Computed values

According to r²SCAN, Si on the Cu site at the metastable θ-CuAl₂(001) (Al-terminated)‖WC-type TaN(0001) (N-terminated) coincidence interface (one solute atom per 1.08 nm², matched at 3:15 surface cells, rotated by 15°, TaN strained by 0.1% and -3.7%) (remark: not checked against measurements; an idealized interface, with no sites tried inside the TaN; the clean interface may be only metastable; a lower structure may exist; the fracture surfaces are metastable; a lower, rearranged form isn't counted; may depend strongly on the coverage; the conductor would break within itself first) has an E_seg,FS (substitutional site in bulk CuAl₂, solute on the CuAl₂ fracture surface, negative if favourable) of 0.20 eV. According to r²SCAN, Co substituted on the Cu sublattice at the Al-terminated θ-CuAl₂(001) ‖ O-terminated α-quartz SiO₂(0001) coincidence interface (one solute atom per 1.08 nm², matched at 3:5 surface cells, rotated by 15°, SiO2 strained by 3.5% and -0.4%) (remark: not checked against measurements; an idealized interface, with no sites tried inside the SiO2; the partner has distorted; the conductor would break within itself first; the fracture surfaces are metastable; the bare oxygen-rich face may have a lower form) has an E_seg,FS (substitutional site in bulk CuAl₂, solute on the CuAl₂ fracture surface, negative if favourable) of -0.18 eV.